Computed values

## Al₂AuRu (Cmmm)
r2SCAN results
Drude plasma frequency: 5.84 eV
rms Fermi velocity ⟨v_F²⟩^(1/2): 7.69 ×10⁵ m/s
resistivity–mean free path product (ρλ): 11.6 ×10⁻¹⁶ Ω m²
minimum plasma frequency: 4.61 eV
max. plasma freq.: 7.34 eV
ρλ product along the best axis: 7.24 ×10⁻¹⁶ Ω m²

## CHfTi₂ (R-3m)
r2SCAN results
Drude plasma frequency: 3.31 eV
rms Fermi velocity ⟨v_F²⟩^(1/2): 3.09 ×10⁵ m/s
resistivity–mean free path product (ρλ): 14.5 ×10⁻¹⁶ Ω m²
minimum plasma frequency: 3.23 eV
max. plasma freq.: 3.35 eV
ρλ product along the best axis: 13.9 ×10⁻¹⁶ Ω m²

## CGeHfZr (P-6m2)
r2SCAN results
Drude plasma frequency: 4.46 eV
rms Fermi velocity ⟨v_F²⟩^(1/2): 5.97 ×10⁵ m/s
resistivity–mean free path product (ρλ): 16.1 ×10⁻¹⁶ Ω m²
minimum plasma frequency: 3.08 eV
max. plasma freq.: 5.01 eV
ρλ product along the best axis: 13.5 ×10⁻¹⁶ Ω m²

## Dy₄Ga₁₂Ni (Im-3m)
r2SCAN results
Drude plasma frequency: 3.32 eV
rms Fermi velocity ⟨v_F²⟩^(1/2): 6.27 ×10⁵ m/s
resistivity–mean free path product (ρλ): 30.3 ×10⁻¹⁶ Ω m²

## Fe4AuAl5 (P4/mmm)
r2SCAN results
Drude plasma frequency: 3.51 eV
rms Fermi velocity ⟨v_F²⟩^(1/2): 3.85 ×10⁵ m/s
resistivity–mean free path product (ρλ): 16.6 ×10⁻¹⁶ Ω m²
minimum plasma frequency: 2.20 eV
max. plasma freq.: 4.00 eV
ρλ product along the best axis: 12.7 ×10⁻¹⁶ Ω m²

## Fe₂NiSi (I4/mmm)
r2SCAN results
Drude plasma frequency: 5.69 eV
rms Fermi velocity ⟨v_F²⟩^(1/2): 6.45 ×10⁵ m/s
resistivity–mean free path product (ρλ): 10.6 ×10⁻¹⁶ Ω m²
minimum plasma frequency: 5.50 eV
max. plasma freq.: 6.06 eV
ρλ product along the best axis: 10.2 ×10⁻¹⁶ Ω m²

## Nb13Pd3 (Amm2)
r2SCAN results
Drude plasma frequency: 3.85 eV
rms Fermi velocity ⟨v_F²⟩^(1/2): 3.46 ×10⁵ m/s
resistivity–mean free path product (ρλ): 12.4 ×10⁻¹⁶ Ω m²
minimum plasma frequency: 3.57 eV
max. plasma freq.: 4.00 eV
ρλ product along the best axis: 11.4 ×10⁻¹⁶ Ω m²

## BaRhIn6 (P4/mmm)
r2SCAN results
Drude plasma frequency: 4.68 eV
rms Fermi velocity ⟨v_F²⟩^(1/2): 7.87 ×10⁵ m/s
resistivity–mean free path product (ρλ): 18.7 ×10⁻¹⁶ Ω m²
minimum plasma frequency: 3.58 eV
max. plasma freq.: 5.15 eV
ρλ product along the best axis: 15.5 ×10⁻¹⁶ Ω m²

## Sr2Pd6Bi (C2/m)
r2SCAN results
Drude plasma frequency: 3.70 eV
rms Fermi velocity ⟨v_F²⟩^(1/2): 4.65 ×10⁵ m/s
resistivity–mean free path product (ρλ): 18.0 ×10⁻¹⁶ Ω m²
minimum plasma frequency: 3.15 eV
max. plasma freq.: 4.34 eV
ρλ product along the best axis: 13.6 ×10⁻¹⁶ Ω m²

## AsNiO₆Rh (P-31c)
r2SCAN+U results
Drude plasma frequency: 0.90 eV
rms Fermi velocity ⟨v_F²⟩^(1/2): 1.57 ×10⁵ m/s
resistivity–mean free path product (ρλ): 110 ×10⁻¹⁶ Ω m²
minimum plasma frequency: 0.61 eV
max. plasma freq.: 1.01 eV
ρλ product along the best axis: 91.0 ×10⁻¹⁶ Ω m²

## AgAuBaSr (Amm2)
r2SCAN results
Drude plasma frequency: 3.78 eV
rms Fermi velocity ⟨v_F²⟩^(1/2): 5.11 ×10⁵ m/s
resistivity–mean free path product (ρλ): 19.1 ×10⁻¹⁶ Ω m²
minimum plasma frequency: 3.02 eV
max. plasma freq.: 4.44 eV
ρλ product along the best axis: 15.0 ×10⁻¹⁶ Ω m²

## Ho-124 (Ba₂Cu₄HoO₈)
r2SCAN results
Drude plasma frequency: 2.40 eV
rms Fermi velocity ⟨v_F²⟩^(1/2): 4.47 ×10⁵ m/s
resistivity–mean free path product (ρλ): 39.7 ×10⁻¹⁶ Ω m²
minimum plasma frequency: 0.53 eV
max. plasma freq.: 3.97 eV
ρλ product along the best axis: 15.0 ×10⁻¹⁶ Ω m²